vitreous SiO$_{2}$, one CO molecule, at one cell's bottleneck, in a ring of 8 Si and 8 O atoms, centred 2.08 Å from the nearest atom of the undisturbed glass, closest contact O to O 2.57 Å by PBE0-D3(BJ) on r2SCAN+rVV10 geometries (remark: not checked against measurements; a learned potential made the glass) -> bottleneck energy of the easiest permeation path through the glass, relative to the permeant in vacuum 0.86 eV, E$_{a}$ for diffusion (highest transition state on the easiest route through the glass vs. the most stable site) 1.23 eV